| crystal | symmetry | case | method | result |
|---|---|---|---|---|
| CdCuGaHgS4 | I-4 | on the lattice of CuCdHgGaSe4 | HSE06 | computed band gap 1.04 eV |
| intermetallic Pt3Co5Pd2 | P3m1 | on the lattice of Fe3Co5Pd2 | r2SCAN | density of states within about 0.2 eV of the Fermi level 0.845 states/eV per atom; spin polarisation near the Fermi level -66.16 %; largest spin moment on one atom 2.149 μB |
| C6H12 | P21/c | at 2 GPa | vdW-DF-cx | computed band gap 7.00 eV |
| CdF4H2 | C2/m | at 2.5 GPa | HSE06 | computed band gap 6.89 eV |
| As2GeTi4Zr2 | Amm2 | +2% biaxial strain in the (001) plane | r2SCAN | longest distance from Ge to its first shell of neighbours 3.020 Å; strain normal to the (001) plane -1.598 % |
| B6CaO12Sr2 | R-3 | on the lattice of Ba2CaB6O12 | r2SCAN | mean electron mass 0.56 m_e |
| intermetallic MgIrNiGa | F-43m | - | LDA | elastic constant C44 101.2 GPa; Poisson's ratio (Hill average) 0.384 |
| cadmium bismuth oxide Cd4Bi2O | I4/mmm | - | r2SCAN | density 8.742 g/cm³; mean distance to the nearest neighbour 2.512 Å; lattice constant a 4.787 Å; lattice constant c 14.65 Å; mean distance from the Cd site to its first shell of neighbours 2.371 Å |